First-principles data

r2SCAN predicts that La2MoC2 in P42/mnm has a band centre from the Fermi level (filled shells, C 2p) of -3.09 eV.
r2SCAN predicts that SrPuN2 in P63/mmc has a volume of 16.5 Å³ per atom.
r2SCAN gives MoNi6Ga in No. 123 a permittivity at 633 nm (ε1) of -8.6 and a permittivity at 633 nm (ε2) of 34.
r2SCAN gives NiRhZn3 in No. 63 an interband ε2 (3 eV) of 9.3 and an interband ε2 (5 eV) of 8.4.
r2SCAN gives La2Pd3ZnSn4 in No. 115 a nearest neighbours (Pd–Sn) of 2.62 Å, a nearest neighbours (Zn–Sn) of 2.70 Å and a nearest neighbours (La–Sn) of 3.44 Å.
r2SCAN gives Sc4Ru2CuZn in R-3m an absorption of a small sphere in water (400 to 700 nm) of 17 μm²/μm³ and an absorption of a small sphere in water (700 to 1350 nm) of 6.7 μm²/μm³.
r2SCAN+rVV10 gives La2InBi in No. 63 a computed band gap with spin-orbit coupling of 0.00 eV.
r2SCAN gives Sc6As2TeS3 in No. 12 a reflectance (450 nm) of 27 %, a reflectance (550 nm) of 28 %, a reflectance (633 nm) of 27 % and a reflectance (650 nm) of 27 %.
r2SCAN gives LiYPtGe in No. 216 a formation energy of -0.89 eV per atom.
GW (G0W0 from r2SCAN) gives LiLa4CuO8 in No. 65 a computed band gap of 2.68 eV.
r2SCAN predicts that V2Ni9As in No. 123 has a magnetisation of 0.16 T and a spin polarisation at Fermi level of 42 %.
r2SCAN predicts that LiLaAmSbO6 in No. 2 has a formation energy of -2.71 eV per atom.
r2SCAN+U gives Sr3ZnNiO6 in No. 167 a bulk over shear modulus of 1.89, a longitudinal sound speed of 6.19 km/s, a transverse sound speed of 3.45 km/s, a mean sound speed of 3.84 km/s, a Debye temperature of 488 K and a minimum lattice thermal conductivity of 1.3 W/(m K).
r2SCAN+rVV10 predicts that C4H14Li2O12P4 in C2/c has an energy above hull of 44 meV/atom, a cohesive energy of 4.49 eV/atom and a density of 1.94 g/cm³.
r2SCAN predicts that Ca5Au2Sb in No. 140 has a net spin moment (with spin-orbit coupling) of 0.34 μB per formula unit.
r2SCAN+rVV10 predicts that Y4AgTe3 in No. 65 has an elastic constant (C44) of 11.9 GPa, an elastic constant (C55) of 60.4 GPa and an elastic constant (C66) of 15.6 GPa.
r2SCAN predicts that ScCrRh4Al2 in No. 123 has a resistivity times mean free path along worst axis of 48.8 ×10⁻¹⁶ Ω m².
r2SCAN gives LaNi3PtB in No. 191 a mean Bader charge (La) of 1.49 e, a mean Bader charge (Ni) of -0.10 e, a mean Bader charge (Pt) of -0.84 e and a mean Bader charge (B) of -0.34 e.
r2SCAN gives Y5ScZn6 in No. 65 a mean Bader charge (Y) of 1.48 e, a mean Bader charge (Sc) of 1.44 e and a mean Bader charge (Zn) of -1.48 e.
r2SCAN predicts that Sr2MgPt4In3 in No. 115 has a formation energy of -0.80 eV per atom.
r2SCAN+rVV10 gives KLiAg2Cl4 in No. 23 a quadrupole coupling size (Li) of 0.052 MHz, a highest NQR line (Li) of 0.027 MHz, a field gradient Vzz (Ag) of -11.2 ×10²¹ V/m², a field gradient's asymmetry (Ag) of 1, a field gradient Vzz (Cl) of 8.75 ×10²¹ V/m² and a field gradient's asymmetry (Cl) of 0.26.
r2SCAN predicts that ScHf3Al8 in No. 156 has a states at the Fermi level of 0.41 per eV per atom.
r2SCAN predicts that MnPd4PtAs in No. 123 has a colour CIELAB (L*) of 82, a colour CIELAB (a*) of 1, a colour CIELAB (b*) of 3 and a colour CIELAB (C*) of 3.
r2SCAN gives Sr6AuZn2 in C2/m a formation energy of -0.23 eV per atom.
r2SCAN predicts that Co2Ni8Pd in C2/m has a resistivity times mean free path along worst axis of 9.03 ×10⁻¹⁶ Ω m² and a spin polarisation of current of 58 %.
r2SCAN predicts that BaS3O9 in No. 4 has a formation energy of -1.74 eV per atom.
r2SCAN predicts that MnPt4 in I4/m has a plasma frequency of 2.85 eV, a rms Fermi velocity of 2.01 ×10⁵ m/s, a resistivity times mean free path of 15.5 ×10⁻¹⁶ Ω m², a lowest plasma frequency of 2.73 eV, a highest plasma frequency of 2.91 eV and a resistivity times mean free path along best axis of 14.7 ×10⁻¹⁶ Ω m².
r2SCAN gives the 193Ir Mössbauer spectrum of NbIrCuIn in No. 216 an isomer shift against Ir metal (Ir) of 0.69 mm/s and a quadrupole splitting (Ir) of 0.00 mm/s.
r2SCAN predicts that KDyGe2O6 in No. 15 has a formation energy of -2.46 eV per atom.
r2SCAN predicts that Mg4Au3Bi in No. 166 has a unscreened plasma energy of free electrons of 6.18 eV, a lowest plasmon of 10.53 eV, a plasmonic quality −ε1/ε2 at 633 nm of 1.2, a sunlight absorbed by an opaque piece of 24 %, a daylight through a 10 nm film of 24 % and a width of hyperbolic range of 0.00 eV.
r2SCAN predicts that ZrNiIn in No. 189 has an elastic constant (C11) of 220 GPa, an elastic constant (C12) of 89.3 GPa, an elastic constant (C13) of 105 GPa, an elastic constant (C33) of 187 GPa and an elastic constant (C44) of 96.8 GPa.
r2SCAN predicts that Ti6C3O2 in No. 12 has a unscreened plasma energy of free electrons of 2.94 eV, a least unscreened plasma energy over polarisations of 2.63 eV, a lowest plasmon of 11.61 eV, a plasmonic quality −ε1/ε2 at 633 nm of 0.22, a sunlight absorbed by an opaque piece of 42 % and a daylight through a 10 nm film of 33 %.